amorphous form of InGaZnO4, Ga atom (bonded to 5 O; to 6 O without the defect; 2.19 Å from the defect) at an O vacancy (charge +2; the missing O was bonded to 1 In, 2 Ga and 1 Zn; nearest metals Ga at 2.2 Å, Ga at 2.2 Å, In at 2.3 Å, Zn at 2.7 Å and In at 3.3 Å) | r2SCAN (remark: not checked against measurements; a learned potential made the glass; without the cell's charged background, about 0.2 eV higher per unit of positive charge; with the core hole its sign may differ) | initial-state Ga 1s binding-energy shift (relative to its element's mean in the defect-free film): 0.10 eV | initial-state Ga 1s binding-energy shift (relative to the same atom without the defect): 0.54 eV